Q: What does SevenNet-l3i5+D3(BJ) (machine-learned potential) give for the neutral N vacancy in ordered In0.5Al0.5N (I-42d) (32 atoms per supercell, pure elements as reference)?
A: The formation energy is 3.54 eV.